First-principles data

According to DFT (PBEsol), TaNbFe (Imma) has a bulk modulus of 224 GPa.

At the DFT (PBEsol) level, Sc2SnP (Cmcm) shows a bulk modulus of 86 GPa.

According to MACE-MPA-0 (machine-learned potential), Sr2Pd2Ag (Immm) has a bulk modulus of 48 GPa.

According to DFT (PBEsol), tetragonal BaCu2InS4 (I-42m) has a bulk modulus of 62 GPa.

According to MACE-MPA-0 (machine-learned potential), NbNiSi (P-62m) has a bulk modulus of 210 GPa.

At the DFT (PBEsol) level, trigonal Ge5Si7 (P3m1) shows a bulk modulus of 83 GPa.

At the DFT (PBEsol) level, tetragonal InB4PSb4 (I-4) shows a bulk modulus of 94 GPa.

At the DFT (PBEsol) level, monoclinic SnGeSi8C2 (Cm) shows a bulk modulus of 88 GPa.

According to PET-OMAD-S (machine-learned potential), tetragonal Cd4BeSeTe4 (I-4m2) has a bulk modulus of 45 GPa.

At the PET-OMat-S (machine-learned potential) level, orthorhombic Sr2MgBi2 (Cmc21) shows a bulk modulus of 26 GPa.

According to HISS, cubic Pd7Ni (Fm-3m) has a bulk modulus of 196 GPa.

According to DFT (PBEsol), tetragonal TaCuGe2 (P4/mmm) has a bulk modulus of 152 GPa.

According to PET-OMat-S (machine-learned potential), orthorhombic Ti2GeSi2 (Immm) has a bulk modulus of 121 GPa.

According to PET-OMat-S (machine-learned potential), tetragonal MoCo8 (I4/mmm) has a bulk modulus of 177 GPa.

According to PET-OMAD-S (machine-learned potential), orthorhombic Ga3AlSbAs3 (Pmm2) has a bulk modulus of 59 GPa.

According to PET-MAD-S 1.6 (machine-learned potential), cubic Au7Sn (Fm-3m) has a bulk modulus of 113 GPa.

At the DFT (PBEsol) level, monoclinic Cd3Al3SbAs2Se3 (Cm) shows a bulk modulus of 58 GPa.

At the PET-OMat-S (machine-learned potential) level, tetragonal TiMoN (P4/mmm) shows a bulk modulus of 244 GPa.

According to PET-OMat-S (machine-learned potential), trigonal SrSc2HfO6 (P-3m1) has a bulk modulus of 141 GPa.

At the DFT (PBEsol) level, AuBS2 (P21) shows a bulk modulus of 66 GPa.

According to DFT (PBEsol), orthorhombic MgCdHgTe3 (Imm2) has a bulk modulus of 40 GPa.

At the DFT (PBEsol) level, AlNbO4 (I-4m2) shows a bulk modulus of 185 GPa.

According to DFT (LDA), tetragonal Zn2GeSiP4 (I-4) has a bulk modulus of 93 GPa.

At the PET-OMat-S (machine-learned potential) level, monoclinic TaVC (Cm) shows a bulk modulus of 250 GPa.

At the DFT (PBEsol) level, AuAg (Pmmn) shows a bulk modulus of 145 GPa.

At the DFT (PBEsol) level, tetragonal Hf2TaNbC4 (I4/mmm) shows a bulk modulus of 291 GPa.

According to PET-MAD-S 1.6 (machine-learned potential), trigonal SrLaPd2P2 (P-3m1) has a bulk modulus of 75 GPa.

Measurements on Sn (I41/amd) find a bulk modulus of 58.2 GPa (cast). According to DFT (PBEsol), Sn (Fm-3m) has a bulk modulus of 56 GPa.

According to DFT (PBEsol), orthorhombic Fr2PdPtH4 (Amm2) has a bulk modulus of 21 GPa.

According to DFT (LDA), hexagonal RbZnAs (P-6m2) has a bulk modulus of 43 GPa.

At the DFT (PBEsol) level, monoclinic HfTaTiSi6 (P2) shows a bulk modulus of 166 GPa.

At the DFT (PBEsol) level, orthorhombic Hf3Ru6In2Ga (Immm) shows a bulk modulus of 207 GPa.